Simulation summary

We ran SCAN on W3CrO12 in I4mm, #107 (remark: doubtful: it includes the strain energy of another functional's geometry) and found that its energy of formation is -2.02 eV/atom.
When BaPbRhGe2 in I4mm, #107 is calculated with r²SCAN+rVV10, the energy of formation is -0.54 eV/atom.
We ran PBEsol on LaCrC2 in Amm2 and found that its energy of formation is -0.11 eV/atom.
When Mo2RuNiSi2 in Ima2, #46 is calculated with r2SCAN, the energy of formation is -0.11 eV/atom.
We ran PBEsol on Ba6HfZr3O14 in Amm2, #38 and found that its energy of formation is -3.33 eV/atom.
We ran rMS-RPBEl on CuGe in P2_13, #198 (remark: doubtful: it includes the strain energy of another functional's geometry) and found that its energy of formation is 0.16 eV/atom.
We ran r2SCAN on LaAlS3 in Pm-3m and found that its energy of formation is -1.66 eV/atom.
We ran MACE-MPA-0 (machine-learned potential) on Sc4SnTe3 in Pm-3m, #221 and found that its energy of formation is -1.02 eV/atom.
When Bi3InS6 in R-3m, #166 (ordered R-3m structure with 0% unlike-atom pairs) is calculated with PBEsol+D3(BJ) (remark: doubtful: it includes the strain energy of another functional's geometry), the energy of formation is -0.59 eV/atom.
When CdPbCu4O6 in Pmm2, #25 is calculated with PBEsol, the energy of formation is -0.71 eV/atom.
We ran LDA on Mo8Ni in I4/mmm, #139 (remark: doubtful: it includes the strain energy of another functional's geometry) and found that its energy of formation is 0.13 eV/atom.
When Cd2SnS3 in P-3m1 is calculated with PET-MAD-S 1.6 (machine-learned potential), the energy of formation is -0.64 eV/atom.
We ran SOGGA on a nanosheet of NpTeO5 and found that its energy of formation is -1.94 eV/atom.
When Zr2TiS6 in P-31m, #162 is calculated with r2SCAN (remark: doubtful: it includes the strain energy of another functional's geometry), the energy of formation is -1.69 eV/atom.
We ran PET-OMat-S (machine-learned potential) on CoRu in P-3m1, #164 and found that its energy of formation is 0.31 eV/atom.
When Heusler YPd2Sb is calculated with PBEsol, the energy of formation is -0.87 eV/atom.
When K2UF6 in P-62m is calculated with r2SCAN, the energy of formation is -3.67 eV/atom.
We ran optB88-vdW on Pb2VO4 in I4/mmm, #139 and found that its energy of formation is -1.91 eV/atom.
When Ti2SnPtTe8 in P2/m, #10 is calculated with PET-MAD-S 1.6 (machine-learned potential) (remark: doubtful: it includes the strain energy of another functional's geometry), the energy of formation is -0.51 eV/atom.
We ran r2SCAN on K2ZrPoO6 in Fm-3m, #225 and found that its energy of formation is -2.10 eV/atom.
When Mn2CoGe in P4/mmm, #123 is calculated with optPBE-vdW, the energy of formation is -0.08 eV/atom.
When Mg2ZrTiIr2Zn2 in P-4m2, #115 is calculated with r²SCAN+SOC, the energy of formation is -0.52 eV/atom.
We ran MACE-MPA-0 (machine-learned potential) on Hg2SnGeP4 in I-4, #82 and found that its energy of formation is 0.04 eV/atom.
When Mg2Cd2Zn3S7 in Cm, #8 is calculated with MS1 (remark: doubtful: it includes the strain energy of another functional's geometry), the energy of formation is -0.96 eV/atom.